a-InGaZnO$_{4}$ (low density, 5.53 g/cc), O atom (bonded to 1 In and 2 Ga at 1.83 to 2.30 Å), defect-free, melt-quenched sample 6 by LAK on r²SCAN geometries (remark: such values missed their lab check; a learned potential made the glass) => ¹⁷O QCC (C_Q) -4.30 MHz